Task: estimate the PET-MAD (a learned potential) result for O hopping along O-Si⁴⁺-CH2(for O) in amorphous SiO2, model D (around 18: Si-O-Si 116° and 148°).
Answer: final-state energy relative to the initial state of the hop -2.59 eV and E_m 2.20 eV

Task: estimate the PET-MAD (a learned potential) result for O/Re(1 ML)/Pd/Cu(111) (ε = +4.2%).
Answer: O adsorption energy at 1/4 ML coverage -4.25 eV, incremental adsorption energy of O from 1/4 to 1/2 ML coverage -4.06 eV, differential E_ad of O (θ from 1/2 to 1 ML) -3.74 eV and vertical vibrational frequency of oxygen at a coverage of 1/4 monolayer 569 cm⁻¹

Task: estimate the r²SCAN (VASP, four layers) result for O adsorbed on monolayer Tc on Ru(0001).
Answer: O adsorption energy at 1/4 ML coverage -3.84 eV, work function change at 1/4 ML 0.15 eV and vertical vibrational frequency of oxygen at a coverage of 1/4 monolayer 534 cm⁻¹

Q: What does HSE06 + SOC give for P for Si in plane 2 (site 4, with 1 Ni and 4 Si as neighbours) at a contact of amorphous Ni0.50Si0.50 on Si, sample 2?
A: The segregation energy relative to the bulk is -0.779 eV and the electron barrier height shift is -0.322 eV.

Task: estimate the the mean of r²SCAN and BEEF-vdW result for adsorbed oxygen on a single-layer Pd skin on Os(0001) (slab strained by -1.5%).
Answer: O adsorption energy at 1/4 ML coverage -0.741 eV, incremental adsorption energy of O from 1/4 to 1/2 ML coverage -0.122 eV, differential E_ad of O (θ from 1/2 to 1 ML) 1.19 eV, work function change at 1/4 ML 1.01 eV, vertical vibrational frequency of oxygen at a coverage of 1/4 monolayer 456 cm⁻¹ and ΔE for exchanging the top two layers in the presence of oxygen 0.058 eV atom⁻¹

Task: estimate the ωB97M-V (Psi4) result for COF2 leaving HF2Si-OCF3.
Answer: activation energy barrier 1.236 eV and net energy change on reaction -0.099 eV

Q: What does LDA (CP2K, unrelaxed, basis: double-ζ polarised, mesh ang: 28, transmission mesh ang: 130) give for the second configuration of the Cu Σ5(310) GB?
A: The specific resistance AR is 0.2042 fΩ m².

Task: estimate the r2SCAN result for a Σ3(111) grain boundary in Mo with S for its tight atom.
Answer: segregation energy per defect -2.64 eV, grain boundary excess energy -0.391 J/m2, excess volume per unit area 0.950 Å and specific resistance AR 1.262 fΩ m²

Task: estimate the HSE06 + SOC result for the indium dopant replacing silicon at site 1 of atomic plane 3 (coordinated by 4 Si) at the interface between silicon and amorphous Ti0.50Si0.50, sample 3.
Answer: segregation energy relative to the bulk -1.47 eV and electron barrier height shift 0.325 eV

Task: estimate the a tunnelling model on r²SCAN (VASP, relaxed) result for B_Si at the a-Ti0.50(Si,Ge)0.50/Si0.5Ge0.5 interface (sample 3, plane 2, site 1, coordinated by 4 Si).
Answer: decimal logarithm of the specific contact resistivity in ohm cm² -9.15

Q: What does PET-MAD (a learned potential) give for N hopping along Ge(for Si⁰)-Si¹⁺-S(for O) at a Si(111)/SiO2 interface, model A (entry 19: Si-Si 2.30 Å, Si-O-Si 135°) at -4.0% strain?
A: The formation energy with the atom's chemical potential taken in crystalline Si is 0.04 eV and the E_m is 1.11 eV.

Task: estimate the r2SCAN result for a Σ = 11 (113) CSL boundary in cobalt (2-fold simulation cell) with Si in place of the tightly packed Co atom and N inserted in void 1.
Answer: segregation energy per defect -0.251 eV, grain boundary excess energy 0.162 J/m2 and excess volume per unit area 0.807 Å

Task: estimate the a tunnelling model on HSE06 + SOC result for B in a void of the film (site 1, with 2 Pt as neighbours) at a contact of amorphous Pt0.50Si0.50 on Si, sample 3.
Answer: decimal logarithm of the specific contact resistivity in ohm cm² -9.13

Task: estimate the HSE06 (our DFT code, free layers: 2, layers: 4, vacuum ang: 18) result for oxygen on Os(0001) at -1% strain.
Answer: O adsorption energy at 1/4 ML coverage -2.69 eV, incremental adsorption energy of O from 1/4 to 1/2 ML coverage -2.08 eV and work function change at 1/4 ML 0.02 eV

Q: What does r²SCAN (our DFT code, on a learned potential's structure) give for a Σ5(210) Cu GB with one O_Cu defect at the loose site and another at the tight site?
A: The specific resistance AR is 3.627 fΩ m².

Q: What does PET-MAD (a learned potential) give for Cu Σ11(113) GB + S_Cu (loose site, 4× cell)?
A: The segregation energy per defect is -0.201 eV and the excess volume per unit area is 0.477 Å.